LAK gives Pt<sub>2</sub>Si<sub>3</sub> (space group P6<sub>3</sub>/mmc) (8 GPa) a N(E) within ~0.2 eV of E<sub>F</sub> of 0.229 states/eV per atom.
r²SCAN gives kotulskite (palladium monotelluride) (space group P6<sub>3</sub>/mmc) a N(E) within ~0.2 eV of E<sub>F</sub> of 0.517 states/eV per atom, an average Fermi velocity of 5.780 10⁵ m/s, an isotropic shear modulus μ (Hill approximation) of 19.20 GPa, a polycrystalline Young's modulus (Hill) of 54.29 GPa, a C<sub>11</sub> of 137.6 GPa and a C<sub>12</sub> of 104.9 GPa.
r²SCAN predicts that VMoN2 (space group Pmma) has a N(E) within ~0.2 eV of E<sub>F</sub> of 0.484 states/eV per atom.
LDA predicts that Ti<sub>3</sub>Nb<sub>2</sub>ZrGe<sub>2</sub>Si (space group Amm2) has a N(E) within ~0.2 eV of E<sub>F</sub> of 0.367 states/eV per atom.
r²SCAN predicts that V<sub>2</sub>NbSi (space group Ama2) has a N(E) within ~0.2 eV of E<sub>F</sub> of 1.207 states/eV per atom, an isotropic shear modulus μ (Hill approximation) of 71.26 GPa, a polycrystalline Young's modulus (Hill) of 190.7 GPa, a Poisson's ratio from the Hill-averaged bulk and shear moduli of 0.338, a polycrystalline longitudinal sound velocity of 6.661 km/s and an isotropic aggregate V<sub>S</sub> of 3.296 km/s.
HISS gives AgRu<sub>4</sub>Ir (space group P3m1) (using the IrCo<sub>4</sub>Ag cell parameters) a N(E) within ~0.2 eV of E<sub>F</sub> of 0.596 states/eV per atom.
HSE06 gives NbTi<sub>3</sub>C<sub>2</sub>N<sub>2</sub> (space group R3m) a N(E) within ~0.2 eV of E<sub>F</sub> of 0.296 states/eV per atom.
HSEsol gives Ru2Al3 (space group I4/mmm) (+1.5% uniaxial strain along [100]) a N(E) within ~0.2 eV of E<sub>F</sub> of 0.187 states/eV per atom.
AM05 predicts that Pd<sub>7</sub>Ti (space group P-6m2) has a N(E) within ~0.2 eV of E<sub>F</sub> of 1.162 states/eV per atom.
vdW-DF-C09 gives InAuCuPd (space group Pmmm) a N(E) within ~0.2 eV of E<sub>F</sub> of 0.387 states/eV per atom and an average Fermi velocity of 7.414 10⁵ m/s.
HSE06 gives Co<sub>2</sub>Y<sub>4</sub>Mg<sub>3</sub> (space group P2/m) (ε_[100] = +0.75%, uniaxial) a N(E) within ~0.2 eV of E<sub>F</sub> of 0.558 states/eV per atom.
rMS-RPBEl gives Au<sub>2</sub>Nb (space group P6/mmm) (+1% isotropic strain within the (0001) plane) a N(E) within ~0.2 eV of E<sub>F</sub> of 0.318 states/eV per atom, an energy relative to the unstrained structure of 4.337 meV/atom and a ⟨σ<sub>∥</sub>⟩ (tension positive) of 4.220 GPa.